First-principles data

Formula, System, Functional, Remark, ¹⁷O QCC (C_Q) [MHz]
melt-quenched amorphous InGaZnO4 (quench rate 3 K/ps), "O atom (bonded to 2 In, 1 Ga and 1 Zn; to 1 In, 1 Ga and 1 Zn without the defect; 3.04 Å from the defect) at an O vacancy holding one H (charge -1; as H on metal; the missing O was bonded to 2 In and 1 Zn; nearest metals Zn at 1.4 Å, Ga at 1.5 Å, In at 2.4 Å, Zn at 2.9 Å and Zn at 3.5 Å)", LAK on r2SCAN geometries, "such values missed their lab check; a learned potential made the glass; metals trap two of the electrons, and in HSE06 such forms are almost never as stable as charge +1; the sign means little, as η is near 1", -3.21